Simulation summary

cubic SeZn, nitrogen–hydrogen defect pair (N_{Se}–H_{i}), charge 0, atom: Se with 4 Zn at 2.37 to 2.49 Å, 3.5 Å from the defect by PBEsol ΔSCF on r²SCAN geometries (remark: such values missed their lab check, which had only other elements) -> core-level Se 3d binding-energy shift (relative to the perfect crystal) 0.20 eV
2H-Se2W, niobium–vacancy defect pair (Nb_{W}–v_{Se}), 2H polytype, at the measured lattice, charge -1, atom: Se with 2 W at 2.50 Å and 1 Nb at 2.54 Å, 2.5 Å from the defect by PBEsol ΔSCF on r²SCAN geometries (remark: such values missed their lab check, which had only other elements) -> core-level Se 3d binding-energy shift (relative to the perfect crystal) -0.69 eV
diamond cubic Si (Fd-3m, #227), selenium–nickel defect pair (Se_{Si}–Ni_{i}), charge +2, atom: Se with 1 Ni at 2.33 Å and 4 Si at 2.45 to 2.68 Å, part of the defect by r²SCAN ΔSCF (remark: such values missed their lab check, which had only other elements; one k-point can split like atoms by about 0.3 eV; less sure, as charge may have moved towards the hole) -> core-level Se 3d binding-energy shift (relative to Se on Si's site at charge 0) 1.05 eV, final-state (screening) part of the Se 3d shift (relative to Se on Si's site at charge 0) 0.06 eV